DFT-HSE06 run on ordered Ba₁.₅Sr₀.₅SnS₄ (space group C2, No. 5) finished: average distance between Sr and its 7 nearest neighbours = 3.159 angstrom, average distance between Ba and its 7 nearest neighbours = 3.283 angstrom